Calculated properties

vapor-phase conversion of SiH(CH3)3 and Al(CH3)3 into Si(CH3)4 and AlH(CH3)2 by exchange of ligands / ωB97X-D3(BJ) / Si-H distance (reacting bond in the first reactant): 1.49 Å / Si-H Mayer bond order (reacting bond in the first reactant): 0.94 / Hirshfeld charge on the Si in the first reactant: 0.36 e / Al-C distance (reacting bond in the second reactant): 1.96 Å / Al-C Mayer bond order (reacting bond in the second reactant): 1.05 / Hirshfeld charge on the Al in the second reactant: 0.59 e
pristine Ru(0001), bis(ethylcyclopentadienyl)ruthenium adsorbed on a full inhibitor layer of bis(dimethylamino)dimethylsilane (bound by SiMe2(NMe2)2 → SiC6H17N2* + ½ H2; 1.9 per nm²), less one molecule per cell,, 1.57 nm² cell / r2SCAN+rVV10 / shortest distance from the molecule's H to the surface's Ru: 2.92 Å / height of the precursor's Ru above the undisturbed layer's top heavy atom: 0.3 Å / net Bader charge of the adsorbed molecule: -0.09 e
tetragonal (P42/nmc) HfO2 with Al on 12.5% of the cation sites and compensating vacancies on 3.12% of the O sites, with the dopants filling adjacent cation planes in turn, normal to the polar phase's a axis, stress-free, Hf28Al4O62 cell / HSE06 (remark: the same calculation in r2SCAN+rVV10 missed its lab check; the tetragonal cell is distorted, and is tetragonal only on average; the cell is held, and may deform if free) / mean static permittivity (at fixed strain): 26.3 / lowest principal static permittivity (at fixed strain): 17.8 / middle principal static permittivity (at fixed strain): 28.1 / highest principal static permittivity (at fixed strain): 33.0
bare monoclinic ZrO2(-111), C atom (bonded to H and 2 O, and to O of the surface) of intact adsorbed HCOOH, coverage 0.75 per nm² / PBEsol ΔSCF on r2SCAN+rVV10 geometries (remark: not checked against measurements; at best metastable, as a reacted form is lower) / core-level C 1s binding-energy shift (relative to C bonded to H and 2 O in gaseous HCOOH): -1.26 eV